First-principles data

[PBE] SrSc2SnO6 (strontium scandium tin oxide) in R32, under 12 GPa: lattice constant a = 5.574 Å, lattice constant c = 13.63 Å, density = 5.329 g/cm³, mean distance to the nearest neighbour = 2.025 Å, shortest distance from O to its first shell of neighbours = 1.989 Å, longest distance from O to its first shell of neighbours = 2.154 Å